Simulation summary

Si(100)-(2×1), with one OH and one H on each dimer, and every OH on the same side of the row, C atom (in C4H8O; bonded to 2 H and 2 C; one of 2 alike) of reacted butanal (inserted into a surface Si-Si bond), coverage 0.85 per nm²
functional: r2SCAN ΔSCF on r2SCAN+rVV10 geometries
remark: other products may be lower
C 1s core-level binding energy (CLBE, from the surface's pre-adsorption vacuum level, aligned to one measured peak): 289.47 eV

InGaZnO4 (amorphous, low density, 5.24 g/cm³), Zn atom (bonded to 4 O; 3.52 Å from the defect) at interstitial H (charge -1; as H on metal; nearest metals In at 1.8 Å, In at 2.9 Å, Zn at 3.3 Å, In at 3.4 Å and Zn at 3.5 Å)
functional: LAK on r2SCAN geometries
remark: such values missed their lab check; a learned potential made the glass; usually not the lowest form at this charge
C_Q (e²qQ/h) of ⁶⁷Zn: 23.2 MHz

α-cristobalite SiO2(101) with 4.9 single silanols per nm², reaction O-Sn(NMe2)3* + H → O-Sn(NMe2)2* + HNMe2 (ligand's removal by a hydrogen atom; following O-H* + Sn(NMe2)4 → O-Sn(NMe2)3* + HNMe2; the grafted Sn is bonded to one O of the surface), 1.63 nm² cell
functional: transition-state theory on RPBE//r2SCAN+rVV10
remark: not checked against measurements; a barrierless path may exist; a lower path may exist
common logarithm of the barrier-crossing frequency per free site, in s⁻¹, from the gas at 1 Torr and 100 °C: 3.0
common logarithm of the barrier-crossing frequency per free site, in s⁻¹, from the gas at 1 Torr and 200 °C: 3.4
common logarithm of the barrier-crossing frequency per free site, in s⁻¹, from the gas at 1 Torr and 300 °C: 3.6
common logarithm of the barrier-crossing frequency per free site, in s⁻¹, from the gas at 1 Torr and 400 °C: 3.8

Cu2O(100) with 5.6 bridging OH/nm² (model of native copper oxide), reaction [C2H5O]* + Hf(NMe2)4 → NMe2* + [C2H5O]Hf(NMe2)3 (Hf(NMe2)4 = tetrakis(dimethylamido)hafnium) at a full inhibitor layer of ethanol (bound by EtOH + OH* → C2H5O* + H2O; 5.6 per nm²), 1.43 nm² periodic slab, gas held at 10 Pa
functional: transition-state theory on r2SCAN+rVV10
remark: not checked against measurements; a higher saddle may lie on the way; from a constrained structure, not a true saddle; with estimated vibrations
Arrhenius activation energy E_a with the adsorbed state as initial state, T = 250 °C: 1.99 eV
log₁₀ of the Arrhenius prefactor for the surface reaction starting from the adsorbed state, in s⁻¹, at 250 °C: 9.9
log10(k/s⁻¹) from the adsorbed state at 250 °C: -9.2
log10 of the fraction of impinging molecules that react at 250 °C: -23.7

MoP (molybdenum phosphide) (No. 187), self-supporting film (orientation (0001), thickness 1.11 nm), ordered array of 5.5 nitrogen adatoms per nm² on the upper face of 7 atomic layers ending in molybdenum on both sides
functional: r2SCAN
relaxed interlayer spacing d_1,2 (layers numbered from the top): 1.583 Å
relaxed interlayer spacing d_2,3 (layers numbered from the top): 1.591 Å
relaxed interlayer spacing d_3,4 (layers numbered from the top): 1.617 Å

alpha-alumina (No. 167), substitutional Cu on the Al site, charge 0, spin 1, about C3 symmetry, nucleus: O with 4 Al at 1.85 to 1.98 Å, 4.18 Å from the atom with the most spin, mean of 3 alike
functional: DD-PBE0 on HSE06 geometries
¹⁷O isotropic hyperfine coupling constant: -1.55 MHz
¹⁷O axial hyperfine parameter b with A∥ = a + 2b: -0.72 MHz
¹⁷O quadrupolar coupling constant C_Q: 2.36 MHz
Voronoi spin population of the atom: 0.007 electrons

one added water molecule (whole or as two hydroxyls) in amorphous In-Zn oxide (In:Zn = 1:1), charge 0, as two hydroxyls, with O bonded to Zn at 1.96 Å, In at 2.11 Å, and O bonded to In at 2.22 Å, In at 2.23 Å, In at 2.55 Å
functional: r2SCAN
remark: a learned potential made the glass
highest local vibrational mode frequency of the defect (harmonic, frozen host): 3574 cm⁻¹
average Bader charge of those O atoms: -1.27 e

HfZrO4 (HZO) (No. 7), complex of substitutional La on the Hf site and a H interstitial defect, ordered alloy, ground-state structure in each charge state
functional: HSE06
remark: not checked against measurements
defect relaxation volume for q = 0: 15.2 Å³
slope of the defect formation energy versus biaxial strain in the (001) plane (tensile positive) for charge state 0: -282 meV/%
formation energy change per unit tensile strain under [100] uniaxial stress, defect charge 0: -88 meV/%

amorphous Si3N4, surface groups: 4.3 NH2/nm² + 4.3 NH/nm², reaction N-H* + Ta(NMe2)5 → N-Ta(NMe2)4* + HNMe2 (Ta(NMe2)5 = pentakis(dimethylamido)tantalum), in-plane cell area 1.16 nm²
functional: rev-vdW-DF2//r2SCAN+rVV10
remark: r2SCAN+rVV10 missed its lab check on barriers; its edge-sharing tetrahedra may be unusually reactive; one patch of a glass that a learned potential made; the slab has a lower form
activation barrier relative to the adsorbed state: 0.65 eV
apparent barrier (transition state vs. separated reactants): -0.23 eV

reaction Rh(CH2CHCH2)* + O* → Rh(CH2CHCH)* + OH* on the Rh(111) surface
functional: harmonic transition-state theory on r2SCAN+rVV10//rev-vdW-DF2
remark: the same calculation in rev-vdW-DF2 missed its lab check on barriers; the slab's lower magnetic state isn't used
log10 of the site-normalized forward rate constant in s⁻¹ at unit coverages, 200 °C: -0.7
log10 of the site-normalized forward rate constant in s⁻¹ at unit coverages, 300 °C: 1.6
log10 of the site-normalized forward rate constant in s⁻¹ at unit coverages, 400 °C: 3.2
log10 k_b (s⁻¹ per site, unit coverages) at 300 °C: 1.1

the aqueous reaction HF + [BF3(OH)]⁻ → [BF4]⁻ + H2O, undissociated molecules at 1 mol/L in pure water, no explicit solvent
functional: r2SCAN-D4/SMD//B3LYP-D4
remark: ωB97M-V favors borates' fluorination far too much, to judge by measurements; the continuum hydrates HF too weakly
free energy of reaction ΔG_r (T = 25 °C): -52.0 kJ mol⁻¹

ScNiSn intermetallic (No. 62), r2SCAN-relaxed structure, b < a < c
functional: LAK
areal ballistic conductance for transport normal to the (001) plane: 0.313 ×10¹⁵ S/m²
areal ballistic conductance for transport normal to the (100) plane: 0.418 ×10¹⁵ S/m²
areal ballistic conductance for transport normal to the (010) plane: 0.506 ×10¹⁵ S/m²
areal ballistic conductance for transport normal to the (110) plane: 0.478 ×10¹⁵ S/m²
areal ballistic conductance for transport normal to the (101) plane: 0.385 ×10¹⁵ S/m²
areal ballistic conductance for transport normal to the (011) plane: 0.470 ×10¹⁵ S/m²